{"formula": "Hf5Ge3", "sg": "#193", "case": "Al_{Ge} defect, 1 in 12", "xc": "N12", "density of states within about 0.4 eV of the Fermi level [states/eV per atom]": 0.511}
{"formula": "Ag3AsO4", "sg": "P-43n", "case": "Mn substituting for Ag, 1 in 12", "xc": "LDA", "density of states within about 0.4 eV of the Fermi level [states/eV per atom]": 0.064, "spin polarisation near the Fermi level [%]": 14.24, "net spin moment of the cell [μB]": 4.982, "largest spin moment on one atom [μB]": 4.496}
{"formula": "ZrCuAl(11-20) surface", "sg": "#187", "case": "8.4 Å film", "xc": "PBEsol", "density of states within about 0.4 eV of the Fermi level [states/eV per atom]": 0.863}
{"formula": "BaCaIrGa", "sg": "#160", "xc": "r2SCAN", "energy of formation [eV/atom]": -0.49}
{"formula": "TiAl", "sg": "#156", "xc": "HSEsol", "density of states within about 0.4 eV of the Fermi level [states/eV per atom]": 0.645}
{"formula": "Mg2Ag3In", "sg": "P-3m1", "case": "(10-10) surface, 8.1 Å film", "xc": "HSE06", "remark": "doubtful", "work function [eV]": 3.76}
{"formula": "AuSnSb", "sg": "Pbca", "xc": "rMS-RPBEl", "calculated band gap [eV]": 0.00}
{"formula": "V3Rh7", "case": "(100)-oriented slab, about 13 Å thick ({110} on the underlying cubic axes), with Co for the outermost Rh", "xc": "PBEsol", "remark": "doubtful", "work function [eV]": 4.11}
{"formula": "LaRuSbO6", "sg": "#149", "case": "Cr_{Ru} defect, 1 in 6", "xc": "r²SCAN+rVV10", "net spin moment of the cell [μB]": 14, "largest spin moment on one atom [μB]": 2.562}
{"formula": "Ca2MnRh3", "sg": "#166", "case": "neutral Rh_{Mn} defect, 36-atom cell", "xc": "PBEsol", "density of states within about 0.4 eV of the Fermi level [states/eV per atom]": 0.785, "spin polarisation near the Fermi level [%]": 1.54, "net spin moment of the cell [μB]": 3.571, "largest spin moment on one atom [μB]": 3.156}
{"formula": "Pb2CdSeTe2", "sg": "#164", "case": "neutral Te_{Pb} defect, 24-atom cell, from the pure elements", "xc": "MS-B86bl", "remark": "doubtful: it includes the strain energy of another functional's geometry", "defect formation energy [eV]": 1.25}
{"formula": "MnCo5(110) surface", "sg": "#123", "case": "10.3 Å film", "xc": "PBEsol", "remark": "doubtful", "net moment [μB/atom]": 1.44}